Computed values

C12H10ClFN2O2 in P-1 by r2SCAN+rVV10 -> mean net atomic charge of C from Bader analysis 0.30 e, mean net atomic charge of H from Bader analysis 0.24 e, mean net atomic charge of O from Bader analysis -1.25 e, mean net atomic charge of N from Bader analysis -1.34 e, mean net atomic charge of Cl from Bader analysis -0.21 e, mean net atomic charge of F from Bader analysis -0.70 e